Simulation summary

compound & case & method & remark & result \\
\hline
amorphous In-Ga-Zn-O (In:Ga:Zn = 1:3:2) & O atom (bonded to 1 In and 2 Ga; 2.38 Å from the defect) at an O vacancy holding two H (charge 0; as two H on metals; the missing O was bonded to 2 In and 1 Ga; nearest metals In at 1.8 Å, Ga at 1.8 Å, In at 2.3 Å, Ga at 3.1 Å and Ga at 3.2 Å) & HSE06 on r²SCAN geometries & such values missed their lab check; a learned potential made the glass & ¹⁷O NMR quadrupolar coupling parameter C_Q 5.94 MHz \\
amorphous In-Ga-Zn oxide (In:Ga:Zn = 5:1:6) & O atom (bonded to 3 In and 1 Zn at 1.99 to 2.31 Å), defect-free, quenched sample 2 & LAK on r²SCAN geometries & such values missed their lab check; a learned potential made the glass & ¹⁷O NMR quadrupolar coupling parameter C_Q -2.45 MHz \\
a-InGaO (In:Ga = 1:5) & O atom (bonded to 3 Ga; 3.92 Å from the defect) at interstitial H (charge +1; as a hydroxyl; nearest metals Ga at 2.4 Å, Ga at 2.5 Å, In at 2.7 Å, Ga at 2.8 Å and Ga at 3.0 Å) & r2SCAN & such values missed their lab check; a learned potential made the glass & ¹⁷O NMR quadrupolar coupling parameter C_Q 5.96 MHz; quadrupole asymmetry parameter η 0.53 \\
a-InGaO (In:Ga = 2:1) & O atom (bonded to 3 In and 1 Ga at 1.96 to 2.42 Å), defect-free, quenched sample 2 & LAK on r²SCAN geometries & such values missed their lab check; a learned potential made the glass & ¹⁷O NMR quadrupolar coupling parameter C_Q 3.41 MHz \\
InGaZnO4 (amorphous, quench rate = 3 K/ps) & O atom (bonded to 1 In, 2 Ga and 1 Zn at 1.87 to 2.28 Å), defect-free, quenched sample 8 & HSE06 on r²SCAN geometries & such values missed their lab check; a learned potential made the glass & ¹⁷O NMR quadrupolar coupling parameter C_Q 4.68 MHz \\
amorphous In-Ga-Zn-O (In:Ga:Zn = 1:3:6) & O atom (bonded to 2 Ga and 2 Zn; 2.81 Å from the defect) at interstitial H (charge -1; as H on metal; nearest metals Ga at 1.6 Å, Zn at 1.9 Å, Zn at 2.6 Å, Ga at 2.7 Å and Ga at 3.1 Å) & HSE06 on r²SCAN geometries & such values missed their lab check; a learned potential made the glass; usually not the lowest form at this charge & ¹⁷O NMR quadrupolar coupling parameter C_Q 1.45 MHz \\
amorphous In-Ga-Zn-O (In:Ga:Zn = 1:2:1) & O atom (bonded to 1 In and 3 Zn; 3.43 Å from the defect) at an O vacancy (charge +2; the missing O was bonded to 2 Ga and 1 Zn; nearest metals Zn at 2.2 Å, Ga at 2.3 Å, Ga at 2.3 Å, Ga at 3.0 Å and Ga at 3.2 Å) & LAK on r²SCAN geometries & such values missed their lab check; a learned potential made the glass & ¹⁷O NMR quadrupolar coupling parameter C_Q 1.25 MHz \\
amorphous In-Ga-Zn-O (In:Ga:Zn = 2:3:1) & O atom (bonded to 1 In, 2 Ga and 1 Zn at 1.85 to 2.29 Å), defect-free, quenched sample 2 & r2SCAN & such values missed their lab check; a learned potential made the glass & ¹⁷O NMR quadrupolar coupling parameter C_Q -2.41 MHz; quadrupole asymmetry parameter η 0.63 \\
a-GaZnO (Ga:Zn = 1:2) & O atom (bonded to 4 Zn; 3.96 Å from the defect) at interstitial H (charge +1; as a hydroxyl; nearest metals Zn at 2.5 Å, Zn at 2.5 Å, Zn at 2.7 Å, Zn at 2.9 Å and Zn at 3.2 Å) & HSE06 on r²SCAN geometries & such values missed their lab check; a learned potential made the glass; includes a lasting rearrangement of the glass & ¹⁷O NMR quadrupolar coupling parameter C_Q 2.27 MHz \\
amorphous form of In2O3 & O atom (bonded to 4 In at 2.13 to 2.35 Å) (the lower in coupling of 2 such), defect-free, quenched sample 1 & r²SCAN with semicore states & such values missed their lab check; a learned potential made the glass & ¹⁷O NMR quadrupolar coupling parameter C_Q -2.09 MHz \\
a-InZnO (In:Zn = 5:1) & O atom (bonded to 3 In and 1 Zn; to 2 In and 2 Zn without the defect; 2.89 Å from the defect) at an O vacancy holding two H (charge +2; as one H on metal and a hydroxyl; the missing O was bonded to 4 In and 1 Zn; nearest metals Zn at 2.0 Å, In at 2.3 Å, In at 2.6 Å, In at 2.7 Å and In at 2.8 Å) & r2SCAN & such values missed their lab check; a learned potential made the glass & ¹⁷O NMR quadrupolar coupling parameter C_Q -2.48 MHz; quadrupole asymmetry parameter η 0.19 \\
amorphous In-Ga-Zn oxide (In:Ga:Zn = 1:4:1) & O atom (bonded to 1 In and 2 Ga; 3.11 Å from the defect) at an O vacancy (charge 0; the missing O was bonded to 1 In and 2 Ga; nearest metals Ga at 1.3 Å, Ga at 1.7 Å, In at 2.5 Å, Ga at 3.1 Å and Ga at 3.4 Å) & HSE06 on r²SCAN geometries & such values missed their lab check; a learned potential made the glass & ¹⁷O NMR quadrupolar coupling parameter C_Q 6.26 MHz \\
amorphous In-Zn oxide (In:Zn = 1:3) & O atom (bonded to 1 In and 3 Zn; 3.11 Å from the defect) at an O vacancy holding one H (charge +1; as H on metal; the missing O was bonded to 1 In and 3 Zn; nearest metals Zn at 1.9 Å, Zn at 2.0 Å, In at 2.3 Å, Zn at 2.4 Å and Zn at 3.1 Å) & LAK on r²SCAN geometries & such values missed their lab check; a learned potential made the glass & ¹⁷O NMR quadrupolar coupling parameter C_Q -1.75 MHz \\
amorphous In-Ga oxide (In:Ga = 3:1) & O atom (bonded to 3 In and 1 Ga; 2.80 Å from the defect) at an O vacancy holding two H (charge +2; as one H on metal and a hydroxyl; the missing O was bonded to 1 In and 2 Ga; nearest metals In at 1.8 Å, Ga at 1.8 Å, Ga at 2.7 Å, Ga at 2.9 Å and Ga at 3.5 Å) & HSE06 on r²SCAN geometries & such values missed their lab check; a learned potential made the glass & ¹⁷O NMR quadrupolar coupling parameter C_Q 3.58 MHz \\
a-InZnO (In:Zn = 1:5) & O atom (bonded to 4 Zn; 2.98 Å from the defect) at interstitial H (charge -1; as H on metal; nearest metals Zn at 1.7 Å, Zn at 1.9 Å, Zn at 2.3 Å, Zn at 2.6 Å and Zn at 3.1 Å) & LAK on r²SCAN geometries & such values missed their lab check; a learned potential made the glass; usually not the lowest form at this charge & ¹⁷O NMR quadrupolar coupling parameter C_Q 2.44 MHz \\
a-GaZnO (Ga:Zn = 2:1) & O atom (bonded to 2 Ga and 1 Zn; 2.46 Å from the defect) at an O vacancy holding two H (charge 0; as two H on metals; the missing O was bonded to 3 Ga; nearest metals Ga at 1.6 Å, Ga at 2.2 Å, Ga at 3.1 Å, Zn at 3.2 Å and Ga at 3.3 Å) & LAK on r²SCAN geometries & such values missed their lab check; a learned potential made the glass & ¹⁷O NMR quadrupolar coupling parameter C_Q -5.19 MHz \\
a-InZnO (In:Zn = 1:1) & O atom (bonded to 1 In and 3 Zn at 1.93 to 2.13 Å), defect-free, quenched sample 2 & LAK on r²SCAN geometries & such values missed their lab check; a learned potential made the glass & ¹⁷O NMR quadrupolar coupling parameter C_Q -1.01 MHz \\
a-GaZnO (Ga:Zn = 5:1) & O atom (bonded to 3 Ga; 3.15 Å from the defect) at an O vacancy (charge +2; the missing O was bonded to 4 Ga; nearest metals Ga at 1.9 Å, Ga at 2.1 Å, Ga at 2.2 Å, Ga at 2.4 Å and Ga at 3.6 Å) & LAK on r²SCAN geometries & such values missed their lab check; a learned potential made the glass & ¹⁷O NMR quadrupolar coupling parameter C_Q 4.90 MHz \\
amorphous In-Ga-Zn-O (In:Ga:Zn = 2:1:3) & O atom (bonded to 2 In and 1 Zn; to 2 In and 2 Zn without the defect; 3.67 Å from the defect) at interstitial H (charge -1; as H on metal; nearest metals Zn at 1.6 Å, Zn at 1.7 Å, In at 2.9 Å, In at 3.1 Å and Zn at 3.3 Å) & HSE06 on r²SCAN geometries & such values missed their lab check; a learned potential made the glass; usually not the lowest form at this charge & ¹⁷O NMR quadrupolar coupling parameter C_Q -3.56 MHz \\
amorphous In-Ga-Zn oxide (In:Ga:Zn = 3:1:1) & O atom (bonded to 2 In, 1 Ga and 1 Zn; 3.06 Å from the defect) at an O vacancy (charge 0; the missing O was bonded to 2 In and 2 Zn; nearest metals In at 1.7 Å, Zn at 2.1 Å, In at 2.2 Å, Zn at 2.6 Å and Ga at 3.2 Å) & LAK on r²SCAN geometries & such values missed their lab check; a learned potential made the glass & ¹⁷O NMR quadrupolar coupling parameter C_Q 1.50 MHz \\
amorphous In-Ga-Zn-O (In:Ga:Zn = 2:1:1) & O atom (bonded to 2 In and 1 Ga; 3.99 Å from the defect) at an O vacancy (charge +2; the missing O was bonded to 4 In; nearest metals In at 2.1 Å, In at 2.2 Å, In at 2.6 Å, In at 2.9 Å and In at 3.5 Å) & r2SCAN & such values missed their lab check; a learned potential made the glass & ¹⁷O NMR quadrupolar coupling parameter C_Q 3.46 MHz; quadrupole asymmetry parameter η 0.49 \\
amorphous In-Ga-Zn-O (In:Ga:Zn = 4:1:1) & O atom (bonded to 1 Ga and 3 Zn; 3.29 Å from the defect) at an O vacancy (charge +2; the missing O was bonded to 1 In, 1 Ga and 2 Zn; nearest metals In at 2.3 Å, Zn at 2.4 Å, Zn at 2.5 Å, Ga at 3.1 Å and Zn at 3.2 Å) & HSE06 on r²SCAN geometries & such values missed their lab check; a learned potential made the glass; includes a lasting rearrangement of the glass & ¹⁷O NMR quadrupolar coupling parameter C_Q 2.29 MHz \\
a-InZnO (In:Zn = 1:2) & O atom (bonded to 3 In and 1 Zn; 3.25 Å from the defect) at an O vacancy (charge +2; the missing O was bonded to 3 In and 1 Zn; nearest metals In at 2.3 Å, Zn at 2.5 Å, In at 2.7 Å, In at 3.2 Å and In at 3.3 Å) & r2SCAN & such values missed their lab check; a learned potential made the glass & ¹⁷O NMR quadrupolar coupling parameter C_Q -1.57 MHz; quadrupole asymmetry parameter η 0.89 \\
amorphous In-Ga-Zn oxide (In:Ga:Zn = 1:1:2) & O atom (bonded to 1 Ga and 3 Zn; 2.99 Å from the defect) at an O vacancy holding one H (charge +1; as H on metal; the missing O was bonded to 1 In, 1 Ga and 2 Zn; nearest metals Zn at 2.0 Å, Zn at 2.0 Å, In at 2.2 Å, Ga at 2.5 Å and Zn at 3.4 Å) & r2SCAN & such values missed their lab check; a learned potential made the glass & ¹⁷O NMR quadrupolar coupling parameter C_Q 3.27 MHz; quadrupole asymmetry parameter η 0.73 \\
amorphous In-Ga-Zn-O (In:Ga:Zn = 4:2:3) & O atom (bonded to 3 In and 1 Zn; 3.09 Å from the defect) at an O vacancy (charge +2; the missing O was bonded to 2 In and 2 Ga; nearest metals Ga at 2.3 Å, In at 2.3 Å, Ga at 2.6 Å, In at 2.6 Å and In at 3.4 Å) & LAK on r²SCAN geometries & such values missed their lab check; a learned potential made the glass & ¹⁷O NMR quadrupolar coupling parameter C_Q 1.50 MHz \\
a-InGaO (In:Ga = 1:1) & O atom (bonded to 1 In and 2 Ga at 1.82 to 2.14 Å), defect-free, quenched sample 3 & r²SCAN with semicore states & such values missed their lab check; a learned potential made the glass & ¹⁷O NMR quadrupolar coupling parameter C_Q 5.56 MHz \\
a-GaZnO (Ga:Zn = 1:5) & O atom (bonded to 4 Zn at 1.95 to 2.03 Å), defect-free, quenched sample 2 & HSE06 on r²SCAN geometries & such values missed their lab check; a learned potential made the glass; the sign means little, as η is near 1 & ¹⁷O NMR quadrupolar coupling parameter C_Q -2.29 MHz \\
amorphous In-Ga-Zn-O (In:Ga:Zn = 1:1:4) & O atom (bonded to 1 Ga and 2 Zn; 3.83 Å from the defect) at an O vacancy holding one H (charge +1; as H on metal; the missing O was bonded to 4 Zn; nearest metals Zn at 2.0 Å, Zn at 2.0 Å, Zn at 2.0 Å, Zn at 3.0 Å and Zn at 3.4 Å) & HSE06 on r²SCAN geometries & such values missed their lab check; a learned potential made the glass & ¹⁷O NMR quadrupolar coupling parameter C_Q 5.23 MHz \\
amorphous In-Ga-Zn-O (In:Ga:Zn = 5:1:3) & O atom (bonded to 1 In, 1 Ga and 2 Zn at 1.93 to 2.21 Å), defect-free, quenched sample 3 & LAK on r²SCAN geometries & such values missed their lab check; a learned potential made the glass & ¹⁷O NMR quadrupolar coupling parameter C_Q 1.84 MHz \\
a-InGaO (In:Ga = 1:2) & O atom (bonded to 3 Ga; 1.76 Å from the defect) at interstitial H (charge -1; as a hydroxyl; nearest metals Ga at 2.5 Å, In at 2.6 Å, Ga at 2.7 Å, In at 2.7 Å and In at 3.5 Å) & HSE06 on r²SCAN geometries & such values missed their lab check; a learned potential made the glass; metals trap two of the electrons, and in HSE06 such forms are almost never as stable as charge +1; includes a lasting rearrangement of the glass & ¹⁷O NMR quadrupolar coupling parameter C_Q -4.06 MHz \\
amorphous In-Ga-Zn oxide (In:Ga:Zn = 10:1:1) & O atom (bonded to 3 In; 2.63 Å from the defect) at interstitial H (charge -1; as H on metal; nearest metals In at 1.9 Å, In at 1.9 Å, In at 2.4 Å, Zn at 2.7 Å and In at 3.0 Å) & r2SCAN & such values missed their lab check; a learned potential made the glass; usually not the lowest form at this charge & ¹⁷O NMR quadrupolar coupling parameter C_Q 4.51 MHz; quadrupole asymmetry parameter η 0.49 \\
amorphous In-Ga-Zn-O (In:Ga:Zn = 2:2:1) & O atom (bonded to 2 In, 1 Ga and 1 Zn; 2.78 Å from the defect) at interstitial H (charge +1; as a hydroxyl; nearest metals Ga at 2.3 Å, Zn at 2.6 Å, Ga at 2.9 Å, In at 3.1 Å and Ga at 3.2 Å) & r2SCAN & such values missed their lab check; a learned potential made the glass; includes a lasting rearrangement of the glass & ¹⁷O NMR quadrupolar coupling parameter C_Q 3.47 MHz; quadrupole asymmetry parameter η 0.39 \\